Calculated properties

MoCr2Ge (Ama2) (at 6 GPa) was studied in r²SCAN, where its volume equals 13 Å³ per atom.
Within GGA-PBEsol, Ba3Sc2Bi4 (C2/m) (+0.75% (100) biaxial strain) is found to have a volume of 38 Å³ per atom.
Within GGA-PBEsol, Ag2Cu3Al5 (Cm) (-0.8% (100) biaxial strain) is found to have a volume of 15 Å³ per atom.
VW2S6 (Cm) was studied in r2SCAN+D3(BJ), where its volume equals 18 Å³ per atom.